monoclinic PtNi3Sn2Si2 in No. 6 | DFT-r2SCAN | density of states within about 0.2 eV of the Fermi level: 0.279 states/eV per atom
trigonal PtSeTe in No. 156, +1% axial strain in the [1-100] direction | PBE+D3(BJ) | density of states within about 0.2 eV of the Fermi level: 0.337 states/eV per atom | mean Fermi velocity: 5.413 10⁵ m/s | energy relative to the unstrained cell: 0.761 meV/atom | uniaxial stress, positive in tension: 1.164 GPa